First-principles data

crystal & symmetry & case & theory & mean atomic volume [A^3/atom] \\
\hline
rhombohedral AuRbF$_6$ & R$\bar{3}$ & ε$_{biax}$ = -0.5% in the (0001) plane & GGA-PBEsol & 16.0 \\
Sr3Sc2Cr2As2O5 & I4/mmm & - & GGA-PBEsol & 15.9 \\
Ti3NbCoAl5 & P4mm & - & PET-OMat-S (machine-learned potential) & 15.5 \\
Ru2PtPdNi4 & Pmm2 & -2% biaxial strain in the (010) plane & r2SCAN meta-GGA & 12.3 \\